Simulation summary

monoclinic HfO2 (P21/c), N–In complex (N_O–In_Hf), charge +1, spin 1/2, on the O site with 3 Hf at a mean 2.08 Å, about C1 symmetry, nucleus: Hf with 7 O at 2.03 to 2.24 Å, 3.08 Å from the atom with the most spin
functional: HSE06
remark: the isotropic part lacks core polarization
smallest-magnitude principal value of the ¹⁷⁷Hf hyperfine tensor: 22.5 MHz
hafnium-177 hyperfine interaction tensor eigenvalue with the middle absolute value: 22.9 MHz
¹⁷⁷Hf HFC principal value Aii (greatest in magnitude): 30.5 MHz

HfSiO4 (I41/amd), P–F complex (P_Si–F_O), charge -1, spin 1/2, about C1 symmetry, nucleus: Hf with 8 O at 2.04 to 2.29 Å, 3.46 Å from the atom with the most spin
functional: HSE06
remark: this charge is never the stable one; the isotropic part lacks core polarization
smallest-magnitude principal value of the ¹⁷⁷Hf hyperfine tensor: -4.38 MHz
hafnium-177 hyperfine interaction tensor eigenvalue with the middle absolute value: -4.65 MHz
¹⁷⁷Hf HFC principal value Aii (greatest in magnitude): -5.09 MHz

HfZrO4 (Pc), C on O's site next to C on O's site, polar orthorhombic phase, Hf and Zr in alternate (001) planes, charge -1, spin 1/2, on the O site with 2 Hf and 2 Zr at a mean 2.19 Å and the O site with 2 Hf and 2 Zr at a mean 2.19 Å, about C1 symmetry, nucleus: Hf with 6 O at 2.04 to 2.42 Å and 1 C at 2.56 Å, 2.56 Å from the atom with the most spin
functional: HSE06
remark: hardly checked against measurements for such a metal; this charge is never the stable one; the orbital term is left out, and may be large; the isotropic part lacks core polarization
smallest-magnitude principal value of the ¹⁷⁷Hf hyperfine tensor: 41.1 MHz
hafnium-177 hyperfine interaction tensor eigenvalue with the middle absolute value: 43.1 MHz
¹⁷⁷Hf HFC principal value Aii (greatest in magnitude): 60.2 MHz

monoclinic Ga2O3, Li–Hf complex (Li_Ga–Hf_Ga), charge +1, spin 1, on the Ga site with 4 O at a mean 1.84 Å and the Ga site with 6 O at a mean 2.00 Å, about C1 symmetry, nucleus: Hf with 6 O at 2.02 to 2.15 Å, part of the defect, 4.85 Å from the atom with the most spin
functional: HSE06
remark: the isotropic part lacks core polarization
smallest-magnitude principal value of the ¹⁷⁷Hf hyperfine tensor: 0.00 MHz
hafnium-177 hyperfine interaction tensor eigenvalue with the middle absolute value: -0.05 MHz
¹⁷⁷Hf HFC principal value Aii (greatest in magnitude): -0.06 MHz